DFT results

With LDA, we obtain for the (11-20) surface of Cd2Zn3S4Se (R3m) (7.9 Å film) (remark: doubtful: it includes the strain energy of another functional's geometry) a surface energy of 0.51 J/m2.
With MACE-MPA-0 (machine-learned potential), we obtain for the (11-20) surface of HgCd2S2Se (P3m1) (8.5 Å film) a surface energy of 0.22 J/m2.
Calculations on a (001)-oriented surface of Ti2Ag (I4/mmm) (slab thickness = 12.1 Å) with PBE yield a surface energy of 2.76 J/m2.
With PET-OMAD-S (machine-learned potential), we obtain for a (001)-oriented surface of RuSbS (P2_1/c) (slab thickness = 11.5 Å) a surface energy of 1.12 J/m2.